PBE+D3 gives Bi4AsSe4Br in #12 (remark: doubtful: it includes the strain energy of another functional's geometry) a ΔEf of -0.31 eV/atom.